Formula	Space group	Case	Method	Remark	Result	measured
HfZr2CrN4	I-4m2	neutral v_Hf defect, relative to the pure elements, supercell of 32 atoms	DFT-HSE06	doubtful: it includes the strain energy of another functional's geometry	formation energy 3.45 eV	-
beta-ditantalum nitride	-	(10-11) face, 6.7 Å thick film	vdW-DF-cx	-	theoretical band gap 0.00 eV	bulk Ta2N (phase not stated): band gap = 0 eV (metallic, no gap)